rhombohedral ordered MnGeS$_{0.5}$Te$_{1.5}$ (R3m) by optB88-vdW (remark: not the ground state; doubtful) → density of states within about 0.2 eV of the Fermi energy 0.270 states/eV per atom
tetragonal As$_2$IrRuSr (I$\bar{4}$m2) by WC → density of states within about 0.2 eV of the Fermi energy 0.383 states/eV per atom
trigonal ordered In$_{0.5}$Ga$_{0.5}$Sb$_{0.75}$As$_{0.25}$ (P3m1), -3% biaxial strain in the (0001) plane by DFT-PBEsol → density of states within about 0.2 eV of the Fermi energy 0.112 states/eV per atom, ΔE vs. the undeformed cell 18.00 meV atom⁻¹, average in-plane stress (tensile positive) -3.290 GPa
orthorhombic Ga$_3$TiV$_2$ (Cmmm), +2.4% uniaxial strain along [010] by DFT (LDA) → density of states within about 0.2 eV of the Fermi energy 0.521 states/eV per atom, ΔE vs. the undeformed cell 2.236 meV atom⁻¹, σ (uniaxial, tension positive) 2.451 GPa